trigonal Cs2LiRhCl6 (P-3m1), neutral Li-on-Cl antisite defect, 30-atom cell / HSE06 hybrid DFT / theoretical maximum bandgap in the neighbourhood of the Fermi energy 1.832 eV / theoretical energy of the lowest unoccupied state relative to the highest occupied state 1.832 eV
MgHg2Te3 (Imm2), Zn substituting for Mg, 1 in 5 / GW (G0W0@PBE) / theoretical maximum bandgap in the neighbourhood of the Fermi energy 0.520 eV / theoretical energy of the lowest unoccupied state relative to the highest occupied state 0.520 eV
(11-20)-oriented rhombohedral CoOsF6 surface (R-3), 13.0 Å film / HISS / theoretical energy band gap 2.59 eV
tetragonal Zr4AuGe (P4/mcc) / HSE06 hybrid DFT / density of states N(E) averaged over approximately EF ± 0.4 eV 0.689 states/eV per atom
Rb2MgIBr3 (C2/m) / HSE06 hybrid DFT / theoretical energy band gap 4.39 eV
orthorhombic CaN6 (Fddd), Se at the N position (2-fold site), 1 in 36 / PET-OMat-S (machine-learned potential) / energy of substitution 3.25 eV
Ba6MoWO12 (R-3) / DFT (PBEsol) (remark: doubtful) / harmonic average of the effective mass of holes over crystal directions 3.950 m_0
tetragonal TiS2 (I41/amd), In at the Ti position, 1 in 8 / LDA+SOC / energy of substitution 3.81 eV
triclinic Sc4Nb6Ge5As (P1), middle pair / r²SCAN+rVV10 / density of states N(E) averaged over approximately EF ± 0.4 eV 0.498 states/eV per atom / pair interaction energy E_int (negative values indicate attraction) -0.023 eV
trigonal BaSi2 (P-3m1), Ca at the Ba position, 5.56% Ca / r2SCAN meta-GGA / density of states N(E) averaged over approximately EF ± 0.4 eV 0.286 states/eV per atom
Hf3Co2Au3 (P-62m), Li substituting for Au, 1 in 9 / HSE06 hybrid DFT (remark: doubtful: it includes the strain energy of another functional's geometry) / energy of substitution 0.78 eV
rock-salt InAs, neutral Ag in an interstitial position, 32-atom cell, In-rich / HSE06 hybrid DFT (remark: doubtful: it includes the strain energy of another functional's geometry) / E_form 0.30 eV
(110)-oriented orthorhombic K2Pd2CoS4 surface (Fmmm), 7.9 Å film / r2SCAN meta-GGA / theoretical energy band gap 0.00 eV
hexagonal Sr2PdGa3 (P-6m2) / DFT (PBEsol) / lowest q = 0 optical phonon frequency ν_opt (minus sign if imaginary) 64.69 cm⁻¹
monoclinic MgHfTi2O7 (C2), neutral O-site vacancy (site 2 of 4), 33-atom cell, from the pure elements / DFT (PBEsol) / E_form 6.19 eV
monoclinic Li3CeBi2 (C2/m) / HSE06 hybrid DFT / max. atomic spin moment ms 1.008 μB
tetragonal Hf4MnRh3 (P4/mmm) / r2SCAN meta-GGA / elastic stiffness coefficient c33 297.1 GPa / elastic stiffness coefficient c44 60.75 GPa / ν_VRH 0.362 / longitudinal sound velocity vl (polycrystalline) 4.430 km/s / transverse elastic wave velocity in the polycrystal 2.062 km/s / Debye temperature from elastic constants 270.0 K
orthorhombic Pt4TiSi3 (Cmm2) / DFT-LDA (remark: doubtful: it includes the strain energy of another functional's geometry) / ΔHf -0.62 eV atom⁻¹
hexagonal HfSe (P63/mmc) / r²SCAN+SOC / density of states N(E) averaged over approximately EF ± 0.4 eV 0.318 states/eV per atom
(001)-oriented orthorhombic BaPd4B surface (Pnma), 11.9 Å film / DFT (PBEsol) / WF 3.07 eV
trigonal SrSnTeO6 (P312), Nb at the Sn position, 1 in 6 / HSE06 hybrid DFT / theoretical maximum bandgap in the neighbourhood of the Fermi energy 3.497 eV / theoretical energy of the lowest unoccupied state relative to the highest occupied state 0.852 eV / net spin magnetic moment per cell 1 μB / max. atomic spin moment ms 0.623 μB
tetragonal TaNb4Cu4Si4 (I4/m), Ag at the Cu position, 1 in 8 / r²SCAN-L / density of states N(E) averaged over approximately EF ± 0.4 eV 0.332 states/eV per atom
monoclinic Zr2VS4Te2 (Cm), neutral Li in an interstitial position, 27-atom cell / HSE06+D3(BJ) / density of states N(E) averaged over approximately EF ± 0.4 eV 0.174 states/eV per atom / spin polarization P close to the Fermi level 26.00 % / net spin magnetic moment per cell 5.826 μB / max. atomic spin moment ms 1.804 μB
Ta6Ru5Rh, film, in (100) orientation,, about 12 Å thick ({110} on the underlying tetragonal axes), with Mn for the outermost Ru / HSE06 hybrid DFT / total magnetic moment per atom 0.49 Bohr magnetons per atom
hexagonal SrNi2Al9 (P6/mmm), Pd at the Ni position, 1 in 12 / HSE06 hybrid DFT / density of states N(E) averaged over approximately EF ± 0.4 eV 0.291 states/eV per atom
orthorhombic CaPtPb2O6 (Cmmm), neutral Ca-on-Pb antisite defect, 30-atom cell / r²SCAN+SOC / density of states N(E) averaged over approximately EF ± 0.4 eV 0.376 states/eV per atom
orthorhombic ordered Si0.5Ge0.5 (Imm2) / HSE06@PBE / theoretical maximum bandgap in the neighbourhood of the Fermi energy 1.006 eV / theoretical energy of the lowest unoccupied state relative to the highest occupied state 1.006 eV; vs measured: Si0.5Ge0.5 (alloy, amorphous): optical gap = 1.43 eV (film, hydrogenated a-Si,Ge:H, about 50 at.% Ge, magnetron sputtered, Tauc plot)
(11-20)-oriented trigonal PtCoGe surface (P3m1), 4.0 Å film / HSE12s / total magnetic moment per atom 0.72 Bohr magnetons per atom
(110)-oriented half-Heusler ThRhSb surface, 4.7 Å film / r2SCAN meta-GGA / ionization potential (IP) 3.58 eV
orthorhombic Cs2Zn3S4 (Ibam), neutral Cs-site vacancy, 36-atom cell, from the pure elements / DFT-LDA (remark: doubtful: it includes the strain energy of another functional's geometry) / E_form 3.51 eV
tetragonal TaIr3Al2 (P4/mmm), neutral Ta-site vacancy, 24-atom cell / r2SCAN meta-GGA / average nearest-neighbor outward relaxation at the defect site -0.044 angstrom / largest atomic shift in the host crystal 0.089 angstrom
(001)-oriented monoclinic IrPTe surface (P21/c), 12.1 Å film / r2SCAN meta-GGA / nearest-neighbor distance averaged over all atoms 2.388 angstrom / geometric slab thickness excluding atomic radii 10.31 angstrom / minimum atomic pair distance r_min 2.255 angstrom